Computed values

Al at the Ni position (Al_Ni) in Ni1 Si2 Zr1 (#63) (sublattice concentration 1/8) was studied in MACE-MPA-0 (machine-learned potential), where its substitution energy equals 2.31 eV.
Within HSE06, Ge substituting for Ga (4-fold site) in Y2Ir4NiGa3 (C222) (1 in 9) (remark: doubtful: it includes the strain energy of another functional's geometry) is found to have a substitution energy of -0.24 eV.
S at the Se position (S_Se) (site 1 of 2) in Pd3 Se4 (#166) (sublattice concentration 1/16) was studied in r²SCAN (remark: doubtful: it includes the strain energy of another functional's geometry), where its substitution energy equals 0.15 eV.
Within HSE06, Zn at the Al position (Zn_Al) (3-fold site) in Al5 La1 Rh1 (#123) (sublattice concentration 1/20) is found to have a substitution energy of 0.53 eV.